Calculated properties

PBEsol + defect scattering theory predicts that tantalum disilicide (P6₂22, hexagonal) (remark: not checked against measurements) has a Δρ0 per at.% excess Si, Ta-vacancy-compensated, dilute limit of 102 μΩ·cm.

r2SCAN+rVV10 predicts that NH₃ adsorbed on a bare InP(110) slab (coverage 0.68 per nm², intact) has a shortest adsorbate–surface N–In distance of 2.33 Å and a largest-magnitude change in N-H bond length on adsorption (signed) of 0.009 Å.

DFT-r2SCAN predicts that the antipolar Pbca phase of Hf₀.₅Zr₀.₅O₂ with Be substituted on 3.12% of the cation sites and 1.56% of the O sites vacant for charge compensation (stress-free, one quasi-random Zr16Hf15BeO63 cell) (remark: not checked against measurements) has a relative energy with respect to the ferroelectric Pca2_1 phase of -2.8 meV per formula unit.

DFT-HSE06 predicts that an N vacancy with added O near the interface of pseudomorphic Al0.25Ga0.75N on GaN(0001) (1.6 Å into the GaN from interface 1, the Ga face, (0001), of GaN against Al0.25Ga0.75N) (remark: one site in one model) has an integrated spin density in charge state +1 of 0.00 Bohr magnetons, a shortest bond length of the O atom, to Ga, charge state +1 of 2.027 Å and a Q(O) from IAO analysis, charge state +1 of -0.70 e.

r2SCAN+rVV10 predicts that the reaction O-SiH3* + NH2 → O-SiH2* + NH3 (hydrogen abstraction by a radical; following O-H* + SiH3(NiPr2) → O-SiH3* + HNiPr2; the grafted Si is bonded to one O of the surface) on α-cristobalite SiO₂(101) slab with 4.9 single Si–OH groups per square nanometer of surface (1.63 nm² cell) has a ΔZPE (adsorbed reactants → transition state) of -0.01 eV, a ΔZPE (separated reactants → transition state) of 0.07 eV and a ZPE correction to the reaction energy from separated reactants to separated products of 0.14 eV.

DFT-r2SCAN gives N migration by the interstitial mechanism in monoclinic ZrO2 (P21/c) (path: the lowest for long-range travel within one plane, charge +3) (remark: not checked against measurements) an activation barrier for hopping of 1.93 eV, a pressure derivative of the migration barrier, dE_m/dP of 4.8 Å3, a biaxial strain sensitivity of the activation energy for migration, (001) plane, tension positive of -83 meV/% and a strain coefficient of the migration energy under uniaxial tension along [100] of -21 meV/%.

HSE06 (relaxed in HSE06) predicts that O-site vacancy in amorphous quaternary In–Ga–Zn–O, In:Ga:Zn = 1:3:6 (mean over samples, Fermi level at the conduction band minimum, against ½O2) (remark: a learned potential made the glass; not checked against measurements) has a defect formation energy at the lowest-energy site, q = +2 of 2.68 eV and a defect formation energy at the lowest-energy site, q = 0 of 2.52 eV.

r2SCAN+rVV10 predicts that tricarbonyl(trimethylenemethane)ruthenium adsorbed on a full inhibitor layer of ethanol (bound by EtOH → C2H5O* + ½ H2; 5.9 per nm²), less one molecule per cell, on bare Mo(110) (1.54 nm² cell) (remark: not checked against measurements; it binds more strongly between the inhibitors; the reference layer relaxed to a lower form) has an adsorption energy of the intact molecule, negative when bound of -0.36 eV.

DFT-r2SCAN gives an O atom (bonded to 3 In and 1 Ga; 3.84 Å from the defect) at interstitial H (charge -1; as a hydroxyl; nearest metals Ga at 2.4 Å, Ga at 2.5 Å, In at 2.7 Å, In at 2.7 Å and Ga at 2.7 Å) in non-crystalline In-Ga oxide of metal composition In:Ga = 1:1 (remark: such values missed their lab check; a learned potential made the glass; metals trap two of the electrons, and in HSE06 such forms are almost never as stable as charge +1; includes a lasting rearrangement of the glass) a ¹⁷O quadrupole coupling C_Q (eQV_zz/h) of -2.37 MHz and a quadrupolar asymmetry parameter ηQ of 0.70.

DFT-HSE06 predicts that an O vacancy near the interface of amorphous Al₂O₃ on the (001) surface of bixbyite In₂O₃ (0.1 Å into the bixbyite In2O3 from interface 2, total charge 0, reaction: the O vacancy + H2 → 2 H on its cations) (remark: one path at one site in one model; may include a change elsewhere in the stack; more than one step, with one saddle converged; not checked against measurements) has a forward energy barrier of 1.15 eV and a reverse energy barrier of 1.70 eV.

DFT-r2SCAN predicts that the point defect Cᵢ in β-gallia (C2/m, monoclinic) (charge +4, Cs symmetry, local vibrational mode: the 4th highest of 4 found about its light atoms) (remark: its lab check passed, but had no case like this; further local modes may be missing; may lie within the host's longitudinal optical band) has a harmonic frequency of 852 cm⁻¹ and a harmonic vibrational wavenumber after ¹²C → ¹³C isotopic substitution of the defect's C of 829 cm⁻¹.

harmonic transition-state theory on RPBE//rev-vdW-DF2 predicts that Ta(CH₃)₂(NH₂)Cl₂* dissociation into Ta(CH₃)(NH₂)Cl₂* + CH₃* on the nitrogen-terminated (10-11) surface of ε-TaN has a log10 kf(200 °C) in s⁻¹ of 9.1, a log10 kf(300 °C) in s⁻¹ of 9.8, a log10 kf(400 °C) in s⁻¹ of 10.4 and a common logarithm of the rate constant of the back reaction in s⁻¹ per site, at 300 °C and unit coverages of 0.8.